adsorbed CoCl2 on CoAl(110) (mixed Al/Co termination, C2H5 precoverage 5.5 nm⁻²) (in-plane cell area 0.91 nm²) was studied in rev-vdW-DF2 (remark: the layer rearranges into a higher form than its reference, and a lower one may exist; the search may have missed a lower arrangement of the layer), where its sum of net atomic Bader charges over the adsorbate equals -1.25 e, its adsorption-induced work function shift Δφ equals 1.00 eV and its maximum harmonic vibrational wavenumber of the adsorbate equals 346 cm⁻¹.

2-atom Ru cluster on clean Si(100), p(2×2) asymmetric-dimer reconstruction (putative global minimum, including any reaction with the surface) was studied in HSE06+D3(BJ)//r²SCAN+rVV10 (remark: the same calculation in r2SCAN+rVV10 missed its lab check; an atom lies within the surface; the lowest form lies wholly beneath the top layer; it reacts with the surface, and a lower structure may well be missing), where its binding energy per atom relative to isolated adatoms (positive = bound) equals -0.53 eV and its average energy per atom needed to remove all atoms of the cluster from the surface to vacuum as free atoms equals 6.05 eV.